We ran ωB97M-V//ωB97X-D3(BJ) on the gas-phase dissociation GaH2(NEtMe)⁻ → GaH(NEtMe)⁻ + H (remark: not checked against measurements; the ion is at best metastable) and found that its ΔE_diss(0 K) is 2.08 eV.
We ran binary-encounter-Bethe (BEB) theory on Hartree-Fock orbitals with an ωB97M-V threshold on gaseous PdH(acac) (name: (acetylacetonato)hydridopalladium) (remark: not checked against measurements; Hartree-Fock's electronic state may differ from DFT's) and found that its total electron ionization cross section at 10 eV is 0.269 Å², its total electron ionization cross section at 12 eV is 0.757 Å², its total electron ionization cross section at 15 eV is 2.12 Å², its total electron ionization cross section at 20 eV is 5.80 Å², its total electron ionization cross section at 30 eV is 11.7 Å² and its total electron ionization cross section at 50 eV is 17.2 Å².